Calculated properties

transition-state theory on rev-vdW-DF2//r2SCAN+rVV10 run on a-SiO₂ with a surface OH coverage of 4.1 per nm², Mo(CO)6 adsorbed on a full inhibitor layer of HCOOH (bound by HCOOH + OH* → CHO2* + H2O; 4.1 per nm²), A = 1.45 nm² per cell (remark: not checked against measurements; one patch of a glass that a learned potential made; the slab has a lower form; with estimated vibrations) finished: log10 of the molecular desorption rate constant in s⁻¹ at 150 °C = 12.6